Calculated properties

## Ta3Ni2Ga (C2/m, no. 12)
DFT-r2SCAN results
mean atomic volume: 15 A^3/atom

## AgMn4AsTe3 (Pmm2, no. 25)
r2SCAN+rVV10 results
modulus of rigidity: 13 GPa
Young's modulus: 34 GPa

## W2B (I4/mcm)
DFT-r2SCAN results
formation energy from the elements: -0.3 eV/atom
measured: formation enthalpy -87 kJ/mol (single crystal)

## TiCO3 (P21)
r2SCAN+U+rVV10 results
magnetic moment: 0.0 μB per atom

## CaRuInGe2 (P21/m), no spin
DFT-r2SCAN results
mean atomic volume: 21 A^3/atom

## BaPtCd (F-43m, no. 216)
r2SCAN+rVV10 results
formation energy from the elements: -0.5 eV/atom

## Mn2P (P4/nmm, no. 129)
DFT-r2SCAN results
magnetic moment: 0.0 μB per atom

## CuInAlTe4 (Pmma)
r2SCAN+rVV10 results
mass per unit volume: 5.45 g/cm3
energy above the lowest-energy combination of other phases: 59 meV atom⁻¹
cohesive energy of the solid: 3.26 eV/atom
density of states at the Fermi level: 0.23 per eV per atom

## LaMnF6 (Pnma, no. 62)
r2SCAN+U results
magnetic moment: 0.0 μB per atom

## Fe9Si (P4/mmm), (101) surface
DFT-r2SCAN results
surface energy σ: 2.4 J/m^2

## Nb3CrFe3Co3Ge2 (P3m1, no. 156)
DFT-r2SCAN results
formation energy from the elements: -0.2 eV/atom

## Ge3MoO6 (P-1, no. 2)
r2SCAN+U+rVV10 results
mean atomic volume: 12 A^3/atom